DFT results

Compound & Symmetry & Method & Result \\
\hline
Ir2TaZrSr & I-4m2 & r2SCAN meta-GGA & electric field gradient Vzz at Ir -24.7 ×10²¹ V/m²; quadrupole asymmetry parameter for iridium 0.43; modulus of the iridium nuclear quadrupole coupling e²Qq/h 487 MHz; Ir NQR frequency ν_NQR (highest line) 251 MHz \\
Y3Ni8Pt & R3m & r2SCAN meta-GGA & electric field gradient Vzz at Pt -0.67 ×10²¹ V/m²; quadrupole asymmetry parameter for platinum 0.00 \\
FePd6Au2 & C2/m & r2SCAN meta-GGA & electric field gradient Vzz at Au -5.82 ×10²¹ V/m²; quadrupole asymmetry parameter for gold 0.16; modulus of the gold nuclear quadrupole coupling e²Qq/h 77.0 MHz; Au NQR frequency ν_NQR (highest line) 38.6 MHz \\
AgPt2Sr2 & C2/c & r2SCAN meta-GGA & electric field gradient Vzz at Pt -29.7 ×10²¹ V/m²; quadrupole asymmetry parameter for platinum 1 \\
AuPt2PdMg4 & R-3m & r2SCAN meta-GGA & electric field gradient Vzz at Au 1.03 ×10²¹ V/m²; quadrupole asymmetry parameter for gold 0.00 \\
AlPtSr2 & Amm2 & r2SCAN meta-GGA & electric field gradient Vzz at Pt -15.3 ×10²¹ V/m²; quadrupole asymmetry parameter for platinum 0.58 \\
YFeIr & Imma & r2SCAN meta-GGA & electric field gradient Vzz at Ir -25.0 ×10²¹ V/m²; quadrupole asymmetry parameter for iridium 0.39 \\
IrNiBaP2 & I-4m2 & r2SCAN meta-GGA & electric field gradient Vzz at Ir 1.44 ×10²¹ V/m²; quadrupole asymmetry parameter for iridium 0.00; modulus of the iridium nuclear quadrupole coupling e²Qq/h 28.4 MHz; Ir NQR frequency ν_NQR (highest line) 14.2 MHz \\
LaAu3In7 & R-3c & r2SCAN meta-GGA & electric field gradient Vzz at Au -9.04 ×10²¹ V/m²; quadrupole asymmetry parameter for gold 0.44 \\
PdIrSr6 & C2/m & r²SCAN+rVV10 & electric field gradient Vzz at Ir 1.59 ×10²¹ V/m²; quadrupole asymmetry parameter for iridium 0.72; modulus of the iridium nuclear quadrupole coupling e²Qq/h 31.5 MHz; Ir NQR frequency ν_NQR (highest line) 17.0 MHz \\
AuLaSrO3 & Cmcm & r2SCAN meta-GGA & electric field gradient Vzz at Au -56.1 ×10²¹ V/m²; quadrupole asymmetry parameter for gold 0.11; modulus of the gold nuclear quadrupole coupling e²Qq/h 743 MHz; Au NQR frequency ν_NQR (highest line) 372 MHz \\
Ir2Rh3V3 & Immm & r2SCAN meta-GGA & electric field gradient Vzz at Ir -4.67 ×10²¹ V/m²; quadrupole asymmetry parameter for iridium 0.54; modulus of the iridium nuclear quadrupole coupling e²Qq/h 92.1 MHz; Ir NQR frequency ν_NQR (highest line) 48.2 MHz \\
Ba2AuSb3 & Fmmm & r²SCAN+rVV10 & electric field gradient Vzz at Au 25.9 ×10²¹ V/m²; quadrupole asymmetry parameter for gold 0.63; modulus of the gold nuclear quadrupole coupling e²Qq/h 343 MHz; Au NQR frequency ν_NQR (highest line) 183 MHz \\
PbCoP2O8 & C2/m & r²SCAN+U & electric field gradient Vzz at Pb -13.2 ×10²¹ V/m²; quadrupole asymmetry parameter for lead 0.98; electric field gradient Vzz at Co 9.01 ×10²¹ V/m²; quadrupole asymmetry parameter for cobalt 0.76; modulus of the cobalt nuclear quadrupole coupling e²Qq/h 91.5 MHz; Co NQR frequency ν_NQR (highest line) 18.4 MHz \\
AgIrMg2 & P4/mmm & r2SCAN meta-GGA & electric field gradient Vzz at Ir 15.8 ×10²¹ V/m²; quadrupole asymmetry parameter for iridium 0.00 \\
Zn2AuBa & Cmcm & r2SCAN meta-GGA & electric field gradient Vzz at Ba -9.25 ×10²¹ V/m²; electric field gradient Vzz at Au 27.7 ×10²¹ V/m²; quadrupole asymmetry parameter for gold 0.37 \\
ZnPtPdSr2 & Imm2 & r2SCAN meta-GGA & electric field gradient Vzz at Pt -27.4 ×10²¹ V/m²; quadrupole asymmetry parameter for platinum 0.99 \\
IrFe6Si & P4/mmm & r2SCAN meta-GGA & electric field gradient Vzz at Ir -3.41 ×10²¹ V/m²; quadrupole asymmetry parameter for iridium 0.00; modulus of the iridium nuclear quadrupole coupling e²Qq/h 67.2 MHz; Ir NQR frequency ν_NQR (highest line) 33.6 MHz \\
AuCa3 & P21/m & r2SCAN meta-GGA & electric field gradient Vzz at Au -10.2 ×10²¹ V/m²; quadrupole asymmetry parameter for gold 0.81; modulus of the gold nuclear quadrupole coupling e²Qq/h 135 MHz; Au NQR frequency ν_NQR (highest line) 74.7 MHz \\
PtLa3Ge3 & C2/m & r2SCAN meta-GGA & electric field gradient Vzz at Pt 43.0 ×10²¹ V/m²; quadrupole asymmetry parameter for platinum 0.19 \\
PtIr4Rh4 & I4/mmm & r2SCAN meta-GGA & electric field gradient Vzz at Pt -2.72 ×10²¹ V/m²; quadrupole asymmetry parameter for platinum 0.00 \\
Ca2AuSb & Amm2 & r²SCAN+rVV10 & electric field gradient Vzz at Au 37.1 ×10²¹ V/m²; quadrupole asymmetry parameter for gold 0.22; modulus of the gold nuclear quadrupole coupling e²Qq/h 491 MHz; Au NQR frequency ν_NQR (highest line) 248 MHz \\
InPtTi4 & C2/m & r2SCAN meta-GGA & electric field gradient Vzz at Pt -17.4 ×10²¹ V/m²; quadrupole asymmetry parameter for platinum 0.69 \\
Cr5Os & P4/mmm & r2SCAN meta-GGA & electric field gradient Vzz at Os 2.77 ×10²¹ V/m²; quadrupole asymmetry parameter for osmium 0.00; modulus of the osmium nuclear quadrupole coupling e²Qq/h 57.5 MHz; Os NQR frequency ν_NQR (highest line) 28.8 MHz \\
AuHo3O6 & P-1 & r2SCAN meta-GGA & electric field gradient Vzz at Au 12.3 ×10²¹ V/m²; quadrupole asymmetry parameter for gold 0.57; modulus of the gold nuclear quadrupole coupling e²Qq/h 163 MHz; Au NQR frequency ν_NQR (highest line) 85.9 MHz \\
IrNaF6 & C2/m & r2SCAN meta-GGA & electric field gradient Vzz at Ir 46.4 ×10²¹ V/m²; quadrupole asymmetry parameter for iridium 0.04 \\
Al2AuCr & P4/mmm & r2SCAN meta-GGA & electric field gradient Vzz at Au 16.2 ×10²¹ V/m²; quadrupole asymmetry parameter for gold 0.11 \\
Au2Gd5Sb & I4/mcm & r2SCAN meta-GGA & electric field gradient Vzz at Au -9.01 ×10²¹ V/m²; quadrupole asymmetry parameter for gold 0.61; modulus of the gold nuclear quadrupole coupling e²Qq/h 119 MHz; Au NQR frequency ν_NQR (highest line) 63.2 MHz \\
IrNi2Mo & I-4m2 & r2SCAN meta-GGA & electric field gradient Vzz at Mo -0.72 ×10²¹ V/m²; modulus of the molybdenum nuclear quadrupole coupling e²Qq/h 0.381 MHz; Mo NQR frequency ν_NQR (highest line) 0.114 MHz; electric field gradient Vzz at Ir -4.63 ×10²¹ V/m²; quadrupole asymmetry parameter for iridium 0.00 \\
PtY2 & Pnma & r2SCAN meta-GGA & electric field gradient Vzz at Pt 15.9 ×10²¹ V/m²; quadrupole asymmetry parameter for platinum 0.50 \\
Ga2ZnLa5 & I4/mcm & r2SCAN meta-GGA & electric field gradient Vzz at Zn 0.96 ×10²¹ V/m²; modulus of the zinc nuclear quadrupole coupling e²Qq/h 2.82 MHz; Zn NQR frequency ν_NQR (highest line) 0.847 MHz; electric field gradient Vzz at Ga -1.11 ×10²¹ V/m²; quadrupole asymmetry parameter for gallium 0.84; modulus of the gallium nuclear quadrupole coupling e²Qq/h 4.59 MHz \\
AuLa5Ge3 & P-62m & r2SCAN meta-GGA & electric field gradient Vzz at Au -5.53 ×10²¹ V/m²; quadrupole asymmetry parameter for gold 0.00; modulus of the gold nuclear quadrupole coupling e²Qq/h 73.2 MHz; Au NQR frequency ν_NQR (highest line) 36.6 MHz \\